Simulation summary

intermediate in the aqueous cleavage of the Si-H bond of Si(SiH3)(OH)2-H (a cluster model of silicon) by water (helped by NH3), 3 further explicit waters, etchant at 1 mol/L, associative path; at this point: adduct; ωB97M-V/SMD//B3LYP-D4; Si-H Wiberg bond order (bond to the leaving group) 0.84; intrinsic atomic orbital charge on the central Si 1.24 e; intrinsic atomic orbital charge on the leaving H -0.24 e
first transition state in the aqueous oxidation of the Si-H bond of SiH(SiH3)2-H (a cluster model of silicon) by HO2⁻, 4 further explicit waters, etchant at 1 mol/L, multistep oxidation; at this point: Si-O forms; ωB97M-V/SMD//B3LYP-D4; Si-H Wiberg bond order (bond to the leaving group) 0.94; intrinsic atomic orbital charge on the central Si 0.29 e; intrinsic atomic orbital charge on the leaving H -0.14 e; Si-O Wiberg bond order (forming bond) 0.17